First-principles data

InGaZnO4 with an amorphous structure, O atom (of a hydroxyl; neighbours Zn at 2.04 Å (which has 4 O), Zn at 2.09 Å (5 O), In at 2.15 Å (6 O); H at 0.987 Å; 0.99 Å from the defect) at interstitial H (charge +1; as a hydroxyl; nearest metals Zn at 2.4 Å, Zn at 2.5 Å, Zn at 2.6 Å, In at 2.7 Å and Zn at 2.9 Å) by LAK ΔSCF on r2SCAN geometries (remark: a learned potential made the glass; includes a lasting rearrangement of the glass; without the cell's charged background, about 0.2 eV higher per unit of positive charge) => O 1s core-level binding energy shift relative to the O average in the defect-free film 1.57 eV